Q: What does PET-OMat-S (machine-learned potential) give for PbSi2C3 (P3m1)?
A: The energy of formation is 0.54 eV per atom.